Simulation summary

CdI2-type SiS2 (P-3m1), at 8 GPa by r2SCAN-L => effective mass of electrons 0.35 m_e
C4H9Cl2F3O3PSeSb (P21/c), on the lattice of C4H9Cl2F3O3PSSb by r2SCAN+D3(BJ)-ATM => effective mass of electrons 2.08 m_e
AgC2N3 (Cmcm) by LAK => effective mass of electrons 0.45 m_e
magnesium orthogermanate (I4/mmm), at 16 GPa by DFT (r2SCAN) => effective mass of electrons 0.35 m_e
GeH3Br (Cmc21) by DFT-LDA => effective mass of electrons 0.37 m_e
BaAl2ZrO6 (P21/c), at 5 GPa by DFT (r2SCAN) => effective mass of electrons 0.91 m_e
C10H12As2 (P-1) by r2SCAN+rVV10 (remark: doubtful) => effective mass of electrons 3.19 m_e
C12H6N2O2S (P21/c), at 6 GPa by r2SCAN+D3(BJ) (remark: doubtful: the cell isn't fully relaxed) => effective mass of electrons 3.29 m_e
CrSn2TaO8 (Immm) by r2SCAN+rVV10 => effective mass of electrons 0.82 m_e
ordered RbTa0.5Nb0.5O3 (Imm2), on the lattice of K2TaNbO6 by mBEEF => effective mass of electrons 0.49 m_e
anti-La2O3-type magnesium nitride, +1.5% biaxial strain in the (11-20) plane by mBJ => effective mass of electrons 0.25 m_e
C4H8N2O2Se (P-1) by PBEsol+D3(BJ) (remark: doubtful: the cell may not be fully relaxed) => effective mass of electrons 3.85 m_e